According to PET-MAD-S 1.6 (machine-learned potential), the magnesium tin oxide MgSnO2 in P4/nmm has an energy relative to the Imma order of -26.46 meV/atom.

At the SevenNet-0 (machine-learned potential) level, Nb2CN in R-3m shows an energy relative to the Imma order of -2.845 meV/atom.

At the DFT-r2SCAN level, TiMoN in Fdd2 (remark: doubtful: it includes the strain energy of another functional's geometry) shows an energy relative to the Imma order of 1.216 meV/atom.